* ordered NaKS₀.₅Se₀.₅ (P4mm, #99): evGW0@r2SCAN calculated energy band gap 3.38 eV